Calculated properties

Formula  Space group  Method  Formation energy of a compound per Te atom by the RPA [eV]
kotulskite (PdTe)  P6_3/mmc, No. 194  derived from the RPA on formation and cohesion (on r2SCAN's orbitals)  -0.68